Simulation summary

We ran TASK on interstitial H near the interfaces of ZrO2 on an interfacial SiO2 layer on Si(001) (interface 2 (first one between SiO2 and ZrO2), 0.7 Å into a-SiO2, bonded to 1 O (charge +1) or 2 Zr (charge -1)) (remark: one site in one model; shallow levels aren't counted; its depth differs with its charge) and found that its stable charge state q for EF = EV (Si) is 1 e and its charge state of lowest formation energy at the Si conduction band minimum is -1 e.